DFT results

## NbIr (101)/LaOCl (001)
r2SCAN+rVV10 results
remark: this method failed a lab check: work of separation
work of separation: 0.646 J/m²

## Ag (110)/Pt₅Se₄ (001)
r2SCAN+rVV10 results
work of separation: 1.46 J/m²
shortest distance across: 2.60 Å
contact potential: -1.19 eV

## ZrPtGe (100)/NaCl (100)
r2SCAN+rVV10 results
remark: this method failed a lab check: work of separation
work of separation: 0.838 J/m²

## Ru (101̄1)/ScAlN₂ (110) [wurtzite (10-10)]
r2SCAN+rVV10 results
remark: this method failed a lab check: work of separation
work of separation: 2.92 J/m²

## Fm-3m NaCl(110) on P42/mnm ZnF2(110), fit 2
r2SCAN+rVV10 results
work of separation: 0.521 J/m²
shortest distance across: 2.30 Å
interface dipole: -1.14 eV

## Co₂FeAl (100)/CuAlTe₂ (001)
r2SCAN+rVV10 results
remark: this method failed a lab check: work of separation
work of separation: 2.15 J/m²

## NbB₂ (0001)/Ti₃AlC₂ (0001)
r2SCAN+rVV10 results
work of separation: 7.43 J/m²
shortest distance across: 2.39 Å
contact potential: 1.64 eV

## R-3m PdCoO2(0001) on P63mc AlN(11-20)
r2SCAN+rVV10 results
remark: this method failed a lab check: work of separation
work of separation: 3.55 J/m²